[TPSS] NbW (Pm-3m, #221) (remark: doubtful: it includes the strain energy of another functional's geometry): formation energy = -0.01 eV per atom
[PET-OMat-S (machine-learned potential)] cubic Laves phase ZrFe2: formation energy = -0.29 eV per atom [expt.: formation enthalpy -75 kJ/mol]